{"formula": "InGaTe3", "sg": "Cmc21", "xc": "rVV10", "ω_max(Γ) of the simulation cell [cm-1]": 209.3}
{"formula": "Hg4Br3Cl3I2", "sg": "Fmm2", "xc": "r2SCAN+D3(BJ)", "ω_max(Γ) of the simulation cell [cm-1]": 228.7}
{"formula": "CsCaBr3", "sg": "P4/mbm", "xc": "r2SCAN", "ω_max(Γ) of the simulation cell [cm-1]": 207.4}
{"formula": "Ca4PBiBrCl", "sg": "P2/m", "xc": "HSE06", "ω_max(Γ) of the simulation cell [cm-1]": 263.4}